First-principles data

r2SCAN+U+rVV10 run on vanadium tetrafluoride (C2/c) finished: electron band mass = 14.00 m_0
r2SCAN+U run on LiNiInF₆ (P4₂nm) finished: electron band mass = 0.60 m_0